{"formula": "(010)-oriented Cu4Ag5 surface", "sg": "Fmm2", "case": "17.6 Å film", "xc": "PBEsol", "surface energy γ [J/m2]": 1.19}
{"formula": "Nb2Ta4HfC7", "sg": "C2/m", "case": "neutral antisite Ta on the Nb sublattice, 28-atom cell", "xc": "PBEsol+DMFT", "long-time d-shell moment in the paramagnet (maximum over sites) [μ_B]": 0.085, "largest instantaneous d-shell magnetic moment [μ_B]": 1.659}
{"formula": "(100)-oriented GaPdMg surface", "sg": "Pnma", "case": "8.7 Å film", "xc": "HSE06", "E_vac − EF [eV]": 3.58}
{"formula": "Ti2As", "sg": "P31m", "case": "substitutional Nb on the Ti site (12-fold site), 1 in 18", "xc": "optB88-vdW", "D(E) averaged from about 0.4 eV below to about 0.4 eV above EF [states/eV per atom]": 0.942}
{"formula": "ZnBeSi2P4", "sg": "Ama2", "xc": "PET-OMat-S (machine-learned potential)", "cell volume per atom [Å^3/atom]": 18.2}
{"formula": "InLiI4O12", "sg": "P-1", "case": "2D slab, 2 layers", "xc": "r2SCAN+D3(BJ)", "ionization potential [eV]": 7.22}
{"formula": "GaNiCoFe", "sg": "I-4m2", "case": "substitutional Au on the Co site, 1 in 8", "xc": "PBEsol", "cell length a [angstrom]": 3.707, "c [angstrom]": 6.695, "average distance from the dopant site to its 12 nearest neighbors [angstrom]": 2.613, "volume change per atom [%]": 2.362}
{"formula": "Rb2NiCl5", "sg": "I4mm", "case": "(100) surface, 17.6 Å film", "xc": "r2SCAN+rVV10", "CBM depth below vacuum [eV]": 6.07}
{"formula": "Sn2Au3Ca2", "sg": "C2/m", "case": "neutral vacant Ca site (next to 7 Au, 1 Ca and 6 Sn), 42-atom cell, from the pure elements", "xc": "WC", "remark": "doubtful: it includes the strain energy of another functional's geometry", "energy of formation [eV]": 3.10}
{"formula": "CdCs2AsH", "sg": "P21/m", "xc": "PET-OMat-S (machine-learned potential)", "Hill shear modulus [GPa]": 6.96, "isotropic Young's modulus in the Voigt–Reuss–Hill (VRH) scheme [GPa]": 17.81, "Poisson's ratio from the Hill-averaged bulk and shear moduli": 0.279, "longitudinal sound velocity vl (polycrystalline) [km s⁻¹]": 2.336, "S-wave velocity of the polycrystalline material [km s⁻¹]": 1.294, "Debye temperature derived from elastic moduli [K]": 129.6}
{"formula": "ruthenium monosulfide (RuS)", "sg": "P4/nmm", "xc": "rVV10", "cell volume per atom [Å^3/atom]": 18.7}
{"formula": "Pt2Pd7", "sg": "P-31m", "case": "(11-20) surface, 4.8 Å film", "xc": "PBEsol", "D(E) averaged from about 0.2 eV below to about 0.2 eV above EF [states/eV per atom]": 1.828}
{"formula": "Mg2InVO6", "sg": "R3", "case": "neutral In vacancy, 40-atom cell", "xc": "HSE06", "remark": "doubtful", "calculated largest energy gap near the Fermi level [eV]": 1.863}
{"formula": "Ir6CrV", "sg": "P-6m2", "case": "substitutional Pd on the Ir site (site 2 of 2), 1 in 18", "xc": "PBEsol", "D(E) averaged from about 0.4 eV below to about 0.4 eV above EF [states/eV per atom]": 0.683}
{"formula": "(100)-oriented Ga3CoHf3 surface", "sg": "C2/m", "case": "9.3 Å film", "xc": "HSE06", "calculated band-gap energy [eV]": 0.00}
{"formula": "(11-20)-oriented TlCsTe surface", "sg": "P3m1", "case": "14.9 Å film", "xc": "TASK", "CBM depth below vacuum [eV]": 0.75}
{"formula": "(010)-oriented HgPb2S2I2 surface", "sg": "C2/m", "case": "8.9 Å film", "xc": "r2SCAN+SOC", "remark": "doubtful: it includes the strain energy of another functional's geometry", "surface energy γ [J/m2]": 0.18}
{"formula": "Cd6S5Se", "sg": "P31m", "xc": "WC", "calculated largest energy gap near the Fermi level [eV]": 0.881, "calculated highest occupied to lowest unoccupied eigenvalue gap [eV]": 0.881}
{"formula": "(001)-oriented NbK2Cl2Br4 surface", "sg": "C2/m", "case": "11.8 Å film", "xc": "PBEsol", "surface energy γ [J/m2]": 0.07}
{"formula": "AgNi4Nb", "sg": "F-43m", "xc": "PET-OMat-S (machine-learned potential)", "ΔEf [eV atom⁻¹]": -0.14}
{"formula": "(110)-oriented RhAgCs2F6 surface", "sg": "Fm-3m", "case": "12.4 Å film", "xc": "HSE06", "surface energy γ [J/m2]": 0.33}
{"formula": "(110)-oriented MoMg3N4 surface", "sg": "C2/m", "case": "11.2 Å film", "xc": "SevenNet-l3i5+D3(BJ) (machine-learned potential)", "surface energy γ [J/m2]": 1.82}
{"formula": "Zr3S5Te", "sg": "P31m", "case": "2D slab, 1 layer", "xc": "HISS", "CBM depth below vacuum [eV]": 4.98}
{"formula": "BiInAu2Ba", "sg": "I-4m2", "xc": "optB88-vdW", "D(E) averaged from about 0.4 eV below to about 0.4 eV above EF [states/eV per atom]": 0.476}
{"formula": "Ta5V3Mo4Os4", "sg": "P-43m", "xc": "OFR2", "remark": "doubtful: it includes the strain energy of another functional's geometry", "ΔEf [eV atom⁻¹]": -0.34}
{"formula": "Ag4Zr", "sg": "C2/m", "xc": "r²SCAN", "Debye temperature derived from elastic moduli [K]": 221.8}
{"formula": "(010)-oriented Au2NiLa2 surface", "sg": "C2/m", "case": "4.0 Å film", "xc": "AM05", "D(E) averaged from about 0.2 eV below to about 0.2 eV above EF [states/eV per atom]": 0.729}
{"formula": "SnCdSiO5", "sg": "C2/c", "case": "neutral vacant Si site, 48-atom cell", "xc": "HSE06", "calculated largest energy gap near the Fermi level [eV]": 1.282, "calculated highest occupied to lowest unoccupied eigenvalue gap [eV]": 0.866, "total spin magnetic moment of the cell [μ_B]": 2, "maximum spin magnetic moment on a single atom [μ_B]": 0.442}
{"formula": "BiLa3O", "sg": "R-3m", "xc": "HSE06", "D(E) averaged from about 0.4 eV below to about 0.4 eV above EF [states/eV per atom]": 0.867}
{"formula": "Sc2LuLaO6", "sg": "Imm2", "case": "substitutional Mg on the Sc site, 1 in 6", "xc": "r²SCAN", "remark": "doubtful", "substitution energy [eV]": 4.91}
{"formula": "InSbNb2O8", "sg": "C2", "xc": "WC", "remark": "doubtful: it includes the strain energy of another functional's geometry", "mixing energy relative to InNbO4 and SbNbO4 in the C2/c structure [meV atom⁻¹]": 9.350}
{"formula": "HgHI", "sg": "P1", "case": "2D slab, 2 layers", "xc": "HSEsol", "calculated direct band gap [eV]": 2.479, "hole eff. mass (directional harmonic avg.) [m₀]": 4.090}